Simulation summary

Formula & Symmetry & Method & Remark & Result \\
\hline
HfTiTl2 & I4/mmm & DFT (r2SCAN) & - & maximum magnetic moment on an individual atom 0.86 μ_B; magnetization 0.00 T; magnitude of the spin polarization at the Fermi level 0.00 %; energy of the lowest non-ferromagnetic order relative to the ferromagnetic state -17.3 meV per magnetic atom \\
Cr4Sb2O9 & C2/c, monoclinic & r²SCAN+U & - & maximum magnetic moment on an individual atom 2.41 μ_B; magnetization 0.00 T; energy of the lowest non-ferromagnetic order relative to the ferromagnetic state -51 meV per magnetic atom \\
NaMn6Ti8O24 & Pmmm & hybrid DFT (HSE06) & the magnetic order is undecided & maximum magnetic moment on an individual atom 4.14 μ_B; magnetization 0.03 T; energy of the lowest non-ferromagnetic order relative to the ferromagnetic state -18 meV per magnetic atom \\
A15 Zr3Au & Pm-3n & LAK & - & maximum magnetic moment on an individual atom 0.25 μ_B; magnetization 0.00 T; magnitude of the spin polarization at the Fermi level 0.00 %; energy of the lowest non-ferromagnetic order relative to the ferromagnetic state -18 meV per magnetic atom \\
Lu2VSi3 & P6_3/mmc, hexagonal & DFT (r2SCAN) & - & maximum magnetic moment on an individual atom 1.55 μ_B; magnetization 0.22 T; magnitude of the spin polarization at the Fermi level 1 %; energy of the lowest non-ferromagnetic order relative to the ferromagnetic state 72 meV per magnetic atom \\
Ti2MoSi & F-43m, cubic & DFT (r2SCAN) & - & maximum magnetic moment on an individual atom 0.46 μ_B; magnetization 0.04 T; magnitude of the spin polarization at the Fermi level 20 % \\
RuTa4Te4 & Ibam, orthorhombic & DFT (r2SCAN) & the magnetic order is undecided & maximum magnetic moment on an individual atom 0.27 μ_B; magnetization 0.02 T; magnitude of the spin polarization at the Fermi level 19 %; energy of the lowest non-ferromagnetic order relative to the ferromagnetic state 0.0 meV per magnetic atom \\
Cu2TaS4 & I-42m & r²SCAN+D4 & the magnetic order is undecided & maximum magnetic moment on an individual atom 0.16 μ_B; magnetization 0.00 T; magnitude of the spin polarization at the Fermi level 0.00 %; energy of the lowest non-ferromagnetic order relative to the ferromagnetic state -3 meV per magnetic atom \\
HfTiCu & P6_3/mmc, hexagonal & DFT (r2SCAN) & - & maximum magnetic moment on an individual atom 0.65 μ_B; magnetization 0.33 T; magnitude of the spin polarization at the Fermi level 29 %; energy of the lowest non-ferromagnetic order relative to the ferromagnetic state 20 meV per magnetic atom \\
CmGe26Si26P & R3m, rhombohedral & DFT (r2SCAN) & - & maximum magnetic moment on an individual atom 6.66 μ_B; magnetization 0.00 T; energy of the lowest non-ferromagnetic order relative to the ferromagnetic state -1 meV per magnetic atom \\
TaVO4 & I4_1md, tetragonal & r²SCAN+rVV10 & - & maximum magnetic moment on an individual atom 1.50 μ_B; magnetization 0.35 T; energy of the lowest non-ferromagnetic order relative to the ferromagnetic state 10 meV per magnetic atom \\
ScZrMnAl3 & R3m, rhombohedral & DFT (r2SCAN) & - & maximum magnetic moment on an individual atom 3.42 μ_B; magnetization 0.00 T; magnitude of the spin polarization at the Fermi level 0.00 %; energy of the lowest non-ferromagnetic order relative to the ferromagnetic state -36 meV per magnetic atom \\